Relaxed structures from a DFT study of the gas-phase ligand exchange Al(CH3)2Cl + SiH2I2 → Al(CH3)2I + SiH2ClI

They can include metastable forms and fragments. Learned potentials proposed many of the starting structures.

The products' complex (1 Al, 2 C, 1 Cl, 8 H, 2 I and 1 Si atoms, singlet), relaxed in ωB97X-D3(BJ):
15
pbc="F F F"
Al -0.035 -0.249 -0.93
C -1.018 1.429 -0.933
H -0.342 2.3 -0.966
H -1.672 1.486 -1.821
H -1.67 1.539 -0.051
C 1.538 -0.654 -1.996
H 1.25 -0.864 -3.04
H 2.251 0.187 -2.016
H 2.067 -1.545 -1.62
Cl 1.17 0.024 1.298
I 0.197 0.751 4.675
Si -0.37 -0.421 2.652
H -1.613 0.126 2.099
H -0.339 -1.866 2.9
I -1.413 -2.242 -0.252

The reactants' complex (1 Al, 2 C, 1 Cl, 8 H, 2 I and 1 Si atoms, singlet), relaxed in ωB97X-D3(BJ):
15
pbc="F F F"
Al -0.373 -0.14 -0.872
C 1.497 -0.554 -1.219
H 1.706 -1.63 -1.093
H 2.18 0.001 -0.555
H 1.769 -0.286 -2.255
C -1.894 -1.203 -1.454
H -2.824 -0.9 -0.947
H -1.738 -2.279 -1.268
H -2.061 -1.083 -2.539
Cl -0.76 1.959 -0.585
I -0.451 -0.753 1.91
Si 0.504 1.45 2.407
H -0.587 2.432 2.421
H 1.577 1.69 1.433
I 1.456 1.296 4.616
